Compound  Symmetry  Case  Functional  Remark  Result
AgPd2Y4(10-11) surface  R-3m  film 4.2 angstroms in thickness  HISS  -  D(E) averaged from about 0.2 eV below to about 0.2 eV above E_F 0.736 states/eV per atom
Pd2Al  Pnma  -  rSCAN  -  D(E) averaged from about 0.4 eV below to about 0.4 eV above E_F 0.354 states/eV per atom
BaCuBiTe3  P21/m  (010) surface, 8.8 Å film  HSE  -  computed E_g^dir 1.782 eV
NaCl-type AsSn  -  neutral As vacancy (V_As), 32 atoms per supercell  r²SCAN  -  mean radial shift ⟨Δr⟩ of the defect's first neighbours (negative if inward) 0.044 angstrom; displacement d_max of the most displaced host atom 0.044 angstrom
LuPt2Si2  P4/nmm  neutral Lu self-interstitial (Lu_i), 30 atoms per supercell  GAM  -  D(E) averaged from about 0.4 eV below to about 0.4 eV above E_F 0.349 states/eV per atom
AlCu7Ni6  Amm2  Zn-on-Ni substitution (Zn_Ni) (site 1 of 6), 16.7% Zn doping  r²SCAN+rVV10  -  D(E) averaged from about 0.4 eV below to about 0.4 eV above E_F 0.699 states/eV per atom; spin polarization near E_F -40.41 %; total magnetization of the cell 1.892 Bohr magnetons; max. atomic spin moment m_s 0.554 Bohr magnetons
Mo2N4NbRu  P3m1  -  r²SCAN  -  D(E) averaged from about 0.4 eV below to about 0.4 eV above E_F 0.447 states/eV per atom
PdPt5  P4/mmm  neutral interstitial B (B_i), 24-atom cell, Pt-rich growth conditions  GGA-PBEsol  -  formation energy -0.39 eV
Ga3Mg(111) surface  Pm-3m  film 9.5 angstroms in thickness  GGA-PBEsol  doubtful: the k-mesh, or the interpolation on it, may be too coarse  D(E) averaged from about 0.2 eV below to about 0.2 eV above E_F 0.396 states/eV per atom
CaGa6Pt4  P-6m2  Hg-on-Ga substitution (Hg_Ga) (5-fold site), 1 of 18 replaced  GGA-PBEsol  -  substitution energy 1.28 eV
Ca3N8Nb3Ta  R-3m  -  BLYP  doubtful: it includes the strain energy of another functional's geometry  formation energy -1.11 eV atom⁻¹
Li3MgAl4  P-4m2  neutral Al-on-Li antisite (next to 8 Al, 2 Li and 2 Mg), 32-atom cell, from the pure elements  r²SCAN  -  formation energy 0.99 eV
Hf4S2Se5Te  P3m1  neutral Se-on-S antisite defect (Se_S) (site 2 of 2), 48 atoms per supercell  HSE06+D3(BJ)  -  D(E) averaged from about 0.4 eV below to about 0.4 eV above E_F 0.102 states/eV per atom
CoCu(100) surface  P4/nmm  film 7.1 angstroms in thickness  MACE-MPA-0 (machine-learned potential)  -  surface formation energy 1.81 J/m²
Pt4Ru5  I4/mmm  Cu-on-Pt substitution (Cu_Pt), 1 of 12 replaced  r²SCAN  -  lattice parameter a 8.158 angstrom; unit-cell parameter c 3.831 angstrom; mean distance between the dopant and its 12 nearest neighbours 2.728 angstrom; change in cell volume per atom -0.692 %
AlAsIn3Sb3  Amm2  S-on-As substitution (S_As), 1 of 4 replaced  r²SCAN+D3(BJ)  -  substitution energy -0.03 eV
CdSbTl(010) surface  Pnma  film 7.4 angstroms in thickness  r²SCAN+SOC  -  computed E_g^dir 0.556 eV
TiHg  -  (101) film, about 14 Å thick, with Cd for the outermost Hg  HSE  -  D(E) averaged from about 0.2 eV below to about 0.2 eV above E_F 0.461 states/eV per atom; spin polarization near E_F -1.57 %; max. atomic spin moment m_s 1.468 Bohr magnetons
Nb2WMo  P4/mmm  -  GGA-PBEsol  -  atomic volume 16.4 Å^3/atom
RuCu8  I4/mmm  -  HSE12s  -  computed E_g 0.00 eV
B4ScV  P6/mmm  -  PET-OMAD-S (machine-learned potential)  -  incompressibility 216 GPa
Mn3Si  Fm-3m  Rh substituting for Si, 25% Rh  GGA-PBEsol  -  D(E) averaged from about 0.4 eV below to about 0.4 eV above E_F 1.180 states/eV per atom; spin polarization near E_F 41.24 %; total magnetization of the cell 3.907 Bohr magnetons; max. atomic spin moment m_s 2.042 Bohr magnetons
C5HfNb3W  R3m  -  r²SCAN  -  D(E) averaged from about 0.4 eV below to about 0.4 eV above E_F 0.310 states/eV per atom
Co3Pd  I4/mmm  (100) surface, 5.4 Å film  HSE  doubtful: it includes the strain energy of another functional's geometry  surface formation energy 1.43 J/m²